{"formula": "amorphous InGaZnO4", "case": "O atom (bonded to 1 In, 1 Ga and 1 Zn; 3.01 Å from the defect) at interstitial H (charge -1; as H on metal; nearest metals Ga at 1.6 Å, Zn at 1.7 Å, In at 2.9 Å, Zn at 3.0 Å and Zn at 3.5 Å)", "xc": "HSE06 on r²SCAN geometries", "remark": "such values missed their lab check; a learned potential made the glass; usually not the lowest form at this charge; includes a lasting rearrangement of the glass", "C_Q (e²qQ/h) of ¹⁷O [MHz]": 5.40}